## Mo$_{60}$Si$_{15}$N$_{25}$ in the amorphous state, melt-quenched, frozen ions
LDA + Kubo-Greenwood on PBEsol geometries results
remark: the same calculation in r2SCAN missed its lab check on glasses; a learned potential made the glass
residual resistivity: 162 μΩ cm

## cubic elemental rhodium (Rh) (#225), random substitution of rhodium by silicon, defect-to-lattice-site ratio 12.0:100, frozen ions, orientationally averaged
PBEsol + Kubo-Greenwood results
remark: not checked against measurements
residual resistivity: 44.5 μΩ cm
residual resistivity per defect concentration: 3.7 μΩ cm per % of sites

## trigonal tantalum heminitride (Ta$_{2}$N) (#164), N lattice sites left vacant at random, N-site fraction 36%, overall site fraction 12.1/100, no phonons, direction-averaged
r2SCAN + Kubo-Greenwood on PBEsol geometries results
remark: not checked against measurements; a cell changed shape, which a film might not allow
residual resistivity: 128 μΩ cm
residual resistivity per defect concentration: 11 μΩ cm per % of sites

## IrAl (Pm-3m), randomly placed Al vacancies, 6.1 per 100 lattice sites, or 12% of the Al sites, atoms at rest, averaged over directions
PBEsol + Kubo-Greenwood results
remark: not checked against measurements; over 15% unsure, as the sampled cells differ; spin-orbit coupling, which is left out, would probably raise it
residual resistivity: 19.5 μΩ cm
residual resistivity per defect concentration: 3.2 μΩ cm per % of sites

## cubic Al1 Pd1 (#198), random substitution of aluminum by palladium, Al-site fraction 12%, overall site fraction 6.2/100, no phonons, direction-averaged
r2SCAN + Kubo-Greenwood on PBEsol geometries results
remark: not checked against measurements
residual resistivity: 54.3 μΩ cm
residual resistivity per defect concentration: 8.7 μΩ cm per % of sites

## tetragonal copper dialuminide (CuAl$_{2}$) (#140), nitrogen atoms inserted at random interstitial positions, defect-to-lattice-site ratio 6.2:100, frozen ions, orientationally averaged
PBEsol + Kubo-Greenwood results
remark: not checked against measurements
residual resistivity: 52.7 μΩ cm
residual resistivity per defect concentration: 8.5 μΩ cm per % of sites

## OsAl in the amorphous state, melt-quenched, frozen ions
PBEsol + Kubo-Greenwood results
remark: the same calculation in r2SCAN missed its lab check on glasses; a learned potential made the glass
residual resistivity: 223 μΩ cm

## Ru (P63/mmc), randomly placed P atoms on Ru sites, 12.0 per 100 lattice sites, atoms at rest, averaged over directions
LDA + Kubo-Greenwood on PBEsol geometries results
remark: not checked against measurements
residual resistivity: 80.9 μΩ cm
residual resistivity per defect concentration: 6.8 μΩ cm per % of sites